DFT results

With rev-vdW-DF2//r²SCAN+rVV10, we obtain for the etch step (*O)3SiF + CH3F(g) → (*O)2SiF2 + *OCH3 (CH3F breaking the Si-O back bond) on amorphous SiO2 with 4.1 OH per nm² (at the Si that starts bonded to F at 1.58, O at 1.60, O at 1.61 and O at 1.63 Å, whose 1.63 Å bond breaks, 1.45 nm² cell) (remark: r2SCAN+rVV10 missed its lab check on barriers; one patch of a glass that a learned potential made; one site of one small amorphous model; the reference surface relaxed to a lower form; the surface is metastable, as it has a lower form) an Ea (from the adsorbed state) of 2.36 eV, a relative TS energy (separated reactants = 0) of 2.00 eV, a reverse barrier of 3.41 eV and an overall energy barrier (largest rise from any state to a later one) of 2.36 eV.
Calculations on the etch step (*Si)(*SiH)SiCl2 + HCl(g) → (*Si)SiCl3 + *SiH2 (HCl breaking the Si-Si chain bond; once the site has reacted with 1 HCl) on Si(110), with one H on each top Si atom (1.25 nm² cell) with rev-vdW-DF2//r²SCAN+rVV10 (remark: r2SCAN+rVV10 missed its lab check on barriers) yield an Ea (from the adsorbed state) of 1.52 eV, a relative TS energy (separated reactants = 0) of 1.31 eV and a reverse barrier of 0.89 eV.